Computed values

1. adsorbed CCHCHCHC on Mo(110): rev-vdW-DF2 sum of net atomic Bader charges over the adsorbate -1.88 e, ΔΦ (after minus before adsorption) at one adsorbate per 1.12 nm² -0.29 eV, highest harmonic vibrational frequency of the adsorbate 3049 cm⁻¹
2. H2S adsorbed on bare β-Si3N4(0001), coverage 0.67 per nm², intact: r2SCAN+rVV10 (remark: the surface is metastable, as it has a lower form; at best metastable, as a reacted form is lower in r2SCAN+rVV10) adsorbate charge state from Bader charge analysis (net charge, electron gain negative) 0.05 e, VL shift upon adsorption -0.68 eV
3. NH2 on the (111) surface of iridium precovered with 7.8 fluorine atoms per nm², slab cell with a surface area of 1.03 nm²: rev-vdW-DF2 sum of net atomic Bader charges over the adsorbate -0.03 e, adsorption-induced work function change -0.38 eV, highest harmonic vibrational frequency of the adsorbate 3218 cm⁻¹
4. adsorbed CH2CH2I on Ru(0001) with preadsorbed CH3 at 5.9 per nm², slab cell with a surface area of 1.02 nm²: rev-vdW-DF2 (remark: an adsorbed state may be short-lived) sum of net atomic Bader charges over the adsorbate -0.20 e, adsorption-induced work function change 0.11 eV, highest harmonic vibrational frequency of the adsorbate 3046 cm⁻¹
5. adsorbed Al(CH3) on Cu(111): rev-vdW-DF2 sum of net atomic Bader charges over the adsorbate 0.97 e, ΔΦ (after minus before adsorption) at one adsorbate per 0.9 nm² -0.46 eV, highest harmonic vibrational frequency of the adsorbate 3018 cm⁻¹
6. SiH2(NMe2)2 adsorbed on Si0.5Ge0.5(100)-(2×1), with one H on each dimer atom, non-dissociative adsorption, θ = 0.82 nm⁻²: r2SCAN+rVV10 (remark: one random arrangement of the alloy) adsorbate charge state from Bader charge analysis (net charge, electron gain negative) -0.01 e, VL shift upon adsorption -0.30 eV
7. AlMe2(OiPr) adsorbed on bare Co(0001), coverage 0.68 per nm², intact: r2SCAN+rVV10 (remark: at best metastable, as a reacted form is lower in r2SCAN+rVV10) adsorbate charge state from Bader charge analysis (net charge, electron gain negative) 0.06 e, work function change upon adsorption -0.63 eV, absolute Hirshfeld spin moment of the adsorbate 0.00 μB
8. HfCl4 adsorbed at the bare (110) facet of IrO2, non-dissociative adsorption, θ = 0.83 nm⁻²: r2SCAN+rVV10 (remark: partly dissociated, with a bond stretched by over 18%; the thin slab distorts; at best metastable, as a reacted form is lower in r2SCAN+rVV10) adsorbate charge state from Bader charge analysis (net charge, electron gain negative) 0.32 e, work function change upon adsorption 0.74 eV
9. adsorbed (CH3)3In on a bare In0.5Ga0.5As(110) surface, non-dissociative adsorption, θ = 0.69 nm⁻²: r2SCAN+rVV10 (remark: partly dissociated, with a bond stretched by over 18%; the alloy is an ordered stand-in) adsorbate charge state from Bader charge analysis (net charge, electron gain negative) 0.01 e, VL shift upon adsorption -0.49 eV
10. SiMe3Cl adsorbed on bare NiSi(010), in the setting Pnma, whose b is the shortest axis, coverage 0.89 per nm², intact: r2SCAN+rVV10 (remark: the thin slab distorts; the surface is metastable, as it has a lower form; at best metastable, as a reacted form is lower in r2SCAN+rVV10) adsorbate charge state from Bader charge analysis (net charge, electron gain negative) 0.01 e, work function change upon adsorption -1.02 eV
11. W((CH3)3CN)(N(CH3)2)2 adsorbed on W(110): rev-vdW-DF2 sum of net atomic Bader charges over the adsorbate -0.72 e, ΔΦ (after minus before adsorption) at one adsorbate per 1.78 nm² -1.17 eV, highest harmonic vibrational frequency of the adsorbate 3026 cm⁻¹
12. NH adsorbed on Al/Ir-terminated IrAl(110): rev-vdW-DF2 sum of net atomic Bader charges over the adsorbate -1.26 e, ΔΦ (after minus before adsorption) at one adsorbate per 1.02 nm² -0.33 eV, highest harmonic vibrational frequency of the adsorbate 3390 cm⁻¹
13. Ni(CH3NC(CH2)NCH3)(Me-amd) adsorbed on Si-terminated NiSi2(111), Me-amd: N,N'-dimethylacetamidinate: rev-vdW-DF2 sum of net atomic Bader charges over the adsorbate -1.78 e, ΔΦ (after minus before adsorption) at one adsorbate per 1.54 nm² -1.20 eV, highest harmonic vibrational frequency of the adsorbate 3058 cm⁻¹
14. SiH2CH3 adsorbed on Si-terminated tetragonal WSi2(112): rev-vdW-DF2 (remark: some starts fell apart, so it may be short-lived) sum of net atomic Bader charges over the adsorbate 0.13 e, ΔΦ (after minus before adsorption) at one adsorbate per 1.24 nm² -0.15 eV, highest harmonic vibrational frequency of the adsorbate 3022 cm⁻¹
15. HF adsorbed on α-Al2O3(0001) fluorinated to 5.1 terminal (μ1) F and 5.1 bridging F per nm², non-dissociative adsorption, θ = 0.73 nm⁻²: r2SCAN+rVV10 (remark: a bond of the surface opens) adsorbate charge state from Bader charge analysis (net charge, electron gain negative) -0.04 e, VL shift upon adsorption -0.56 eV
16. SiH2(NMe2)2 adsorbed on bare monoclinic HfO2(-111), non-dissociative adsorption, θ = 0.76 nm⁻²: r2SCAN+rVV10 adsorbate charge state from Bader charge analysis (net charge, electron gain negative) 0.18 e, VL shift upon adsorption -0.32 eV
17. CHCHC* on Si-terminated TaSi2(10-12): rev-vdW-DF2 (remark: the surface itself rearranges) sum of net atomic Bader charges over the adsorbate -2.18 e, ΔΦ (after minus before adsorption) at one adsorbate per 1.53 nm² -0.23 eV, highest harmonic vibrational frequency of the adsorbate 2991 cm⁻¹
18. SiH2Cl2 precursor or gas species adsorbed on hydroxylated anatase TiO2(001), terminal OH site density 4.7/nm², non-dissociative adsorption, θ = 0.78 nm⁻²: r2SCAN+rVV10 (remark: partly dissociated, with a bond stretched by over 18%; the real surface's reconstruction is left out) adsorbate charge state from Bader charge analysis (net charge, electron gain negative) 0.19 e, VL shift upon adsorption -0.02 eV
19. RuCpEt(CO)2 adsorbed on bare β-Mo2N(001), non-dissociative adsorption, θ = 0.69 nm⁻²: r2SCAN+rVV10 (remark: partly dissociated, with a bond stretched by over 18%; the surface is metastable, as it has a lower form) adsorbate charge state from Bader charge analysis (net charge, electron gain negative) -2.06 e, work function change upon adsorption 0.24 eV
20. cyclo[CH2CH2CH2CH2CH] adsorbed on Rh(211): rev-vdW-DF2 sum of net atomic Bader charges over the adsorbate -0.04 e, ΔΦ (after minus before adsorption) at one adsorbate per 1.07 nm² -0.83 eV, highest harmonic vibrational frequency of the adsorbate 3002 cm⁻¹
21. CF3COOH adsorbed on hydroxylated α-cristobalite SiO2(101) with 4.9 single Si–OH groups per nm², non-dissociative adsorption, θ = 0.61 nm⁻²: r2SCAN+rVV10 adsorbate charge state from Bader charge analysis (net charge, electron gain negative) -0.03 e, VL shift upon adsorption 0.02 eV
22. adsorbed CH3CH2C on Co/Si-terminated CoSi(100): rev-vdW-DF2 sum of net atomic Bader charges over the adsorbate -1.50 e, ΔΦ (after minus before adsorption) at one adsorbate per 1.17 nm² -0.42 eV, highest harmonic vibrational frequency of the adsorbate 3025 cm⁻¹
23. SiMe3Cl adsorbed on bare Ge(100), with buckled dimers (p(2×2)), non-dissociative adsorption, θ = 0.78 nm⁻²: r2SCAN+rVV10 adsorbate charge state from Bader charge analysis (net charge, electron gain negative) 0.02 e, VL shift upon adsorption -0.70 eV
24. Ta(NMe2)5 adsorbed on bare TiN(100), non-dissociative adsorption, θ = 0.86 nm⁻²: r2SCAN+rVV10 adsorbate charge state from Bader charge analysis (net charge, electron gain negative) -0.59 e, work function change upon adsorption -0.21 eV
25. Ta(CH3C(CH2)CH3)Br4 on Al-terminated Al3Ta(110): rev-vdW-DF2 sum of net atomic Bader charges over the adsorbate -2.56 e, ΔΦ (after minus before adsorption) at one adsorbate per 1.4 nm² 1.00 eV, highest harmonic vibrational frequency of the adsorbate 3001 cm⁻¹
26. TaF5 adsorbed on bare Si(100), with buckled dimers (p(2×2)), coverage 0.85 per nm², intact: r2SCAN+rVV10 (remark: partly dissociated, with a bond stretched by over 18%) adsorbate charge state from Bader charge analysis (net charge, electron gain negative) -0.57 e, VL shift upon adsorption 0.10 eV
27. AlI on the Al/Ni-terminated (110) surface of NiAl at an initial I coverage of 3.2 atoms nm⁻², slab cell with a surface area of 0.94 nm²: rev-vdW-DF2 sum of net atomic Bader charges over the adsorbate 0.65 e, adsorption-induced work function change 0.23 eV, highest harmonic vibrational frequency of the adsorbate 434 cm⁻¹
28. SiCl4 adsorbed at the bare (110) facet of GaAs, non-dissociative adsorption, θ = 0.74 nm⁻²: r2SCAN+rVV10 (remark: at best metastable, as a reacted form is lower in r2SCAN+rVV10) adsorbate charge state from Bader charge analysis (net charge, electron gain negative) -0.02 e, VL shift upon adsorption -0.30 eV
29. HCl adsorbed on fluorinated rutile SnO2(110), with 4.7 terminal F and 4.7 bridging F per nm², coverage 0.78 per nm², intact: r2SCAN+rVV10 adsorbate charge state from Bader charge analysis (net charge, electron gain negative) 0.03 e, VL shift upon adsorption 0.05 eV
30. SiHF2 adsorbed on Co/Si-terminated CoSi2(110): rev-vdW-DF2 sum of net atomic Bader charges over the adsorbate -0.11 e, ΔΦ (after minus before adsorption) at one adsorbate per 1.21 nm² 0.23 eV, highest harmonic vibrational frequency of the adsorbate 1634 cm⁻¹
31. SiCl4 adsorbed on bare tetragonal SrTiO3(001), TiO2-ended, coverage 0.83 per nm², intact: r2SCAN+rVV10 (remark: the real surface's reconstruction is left out; at best metastable, as a reacted form is lower in r2SCAN+rVV10) adsorbate charge state from Bader charge analysis (net charge, electron gain negative) 0.12 e, VL shift upon adsorption 0.92 eV
32. N2O adsorbed on 4H-SiC(0001), with one OH on each top Si atom, coverage 1.02 per nm², intact: r2SCAN+rVV10 (remark: an idealized termination) adsorbate charge state from Bader charge analysis (net charge, electron gain negative) 0.00 e, VL shift upon adsorption -0.03 eV